Calculated properties

Zr7Mg in Fm-3m / r2SCAN / energy of formation: 0.10 eV per atom
K2MnCr2Se6 in C2/m / r2SCAN+rVV10 / electrons per atom (filled shells, K 3p): 6.0 / band centre from the valence band top (filled shells, K 3p): -14.37 eV / electrons per atom (filled shells, Mn 3d): 5.3 / band centre from the valence band top (filled shells, Mn 3d): -3.60 eV / electrons per atom (filled shells, Cr 3d): 4.7 / band centre from the valence band top (filled shells, Cr 3d): -2.18 eV
Cu3BiSe3 in R-3 / r2SCAN / energy of formation: -0.19 eV per atom [observed: Cu3BiSe3 (phase not stated): formation enthalpy -155.9 kJ/mol (298 K, EMF)]
K8O4Br in C2/m / HSE06 / calculated band gap: 0.00 eV